Simulation summary

FeRuRhSi (space group F-43m) / r2SCAN / total magnetic moment per atom 1.2 Bohr magnetons per atom
Fe3ZnSb8 (space group #10) / r2SCAN / total magnetic moment per atom 0.1 Bohr magnetons per atom
Sr3Ti2VO8 (space group #164) / r2SCAN+U / total magnetic moment per atom 0.0 Bohr magnetons per atom
Rb3Sc2US6 (space group C2/m) / r2SCAN+rVV10 / total magnetic moment per atom 0.2 Bohr magnetons per atom
Ni9S8 (space group #21) / r2SCAN / total magnetic moment per atom 0.0 Bohr magnetons per atom
β1-potassium hexafluorouranate(IV) / r2SCAN+U / total magnetic moment per atom 0.0 Bohr magnetons per atom
inverse trirutile Cr2WO6 (space group #136) / r2SCAN+U / total magnetic moment per atom 0.0 Bohr magnetons per atom
PuMgRuRh (space group #216) / r2SCAN / total magnetic moment per atom 1.1 Bohr magnetons per atom